Calculated properties

According to ωB97X-D3(BJ), gaseous PH2(SH)⁺ (doublet, cation of: (sulfanyl)phosphine) has a Hirshfeld charge on P of 0.42 e, a Hirshfeld charge q per single-atom H ligand on the central P of 0.10 e, a Hirshfeld charge on the SH ligand of 0.38 e, a net Hirshfeld spin population at the P site of 0.55, an unpaired spin population on each terminal H of the central P from Hirshfeld analysis of 0.05 and a Hirshfeld spin population on the sulfanyl ligand of 0.37. According to r2SCAN-D4/SMD//B3LYP-D4 with no outer waters, the aqueous conversion of [NbO(O2)(OH)2(H2O)2]⁻ (distorted pentagonal bipyramidal, singlet, ligand bound by 2 O) to [NbO(O2)(OH)2(H2O)]⁻ (octahedral, singlet, ligand bound by 2 O) (balanced by liquid water; ligand, in any protonation state: peroxide) (remark: not checked against measurements) has a ΔG⦵ at 25 °C of -3.9 kJ mol⁻¹. According to B3LYP-D4/C-PCM, the sixth intermediate in the aqueous oxidation of the Ga-As bond of GaCl2(H2O)-AsH2 (a cluster model of GaAs) by Br2 (3 further explicit waters, etchant at 1 mol/L, multistep oxidation; at this point: with the bond whole and a new group other than water on the metal after the oxidant has split) has a gallium–arsenic separation along the bond to the leaving group of 2.519 Å, a length of the new Ga-Br bond of 2.353 Å and a ∠(new bond, bond to LG) of 107 deg. At the PBEsol on r2SCAN geometries level, Al at an W site in a-W36Si14N50 (averaged over sites) (remark: not checked against measurements; a learned potential made the glass; only 1 site gave a value; sites were chosen for an easy hop of the host's atom) shows a solute–vacancy binding energy for an adjacent W vacancy (positive = attraction) of 0.46 eV and an activation energy of the vacancy hop relative to that of W itself (difference in barriers minus vacancy binding) of -0.92 eV.